Calculated properties

PBEsol predicts that Mg₂Ni₄SnSb [#123] has a mean atomic volume of 14.1 Å3/atom.
r²SCAN gives Cu₃Hg₂Ga₃Sn₄Se₁₆ [#81] a magnetization M of 0.00 μB/atom.
r²SCAN predicts that MgZn₂O₃ [#36] (temperature: 300) has a κ_ph ∥ c (300 K, BTE, r2SCAN) of 30.26 W/m-K and a relative increase in r²SCAN κ_lat at T = 300 K on removing phonon-isotope scattering of 6.3 %.
r²SCAN+rVV10 gives Cs₂In₂Sb₂I [#71] a crystallographic density D_x of 5.05 g/cm^3, a ΔE vs. competing phases of 24 meV/atom, an atomisation energy per atom of 2.77 eV per atom and a density of states at the Fermi energy of 0.10 per eV per atom.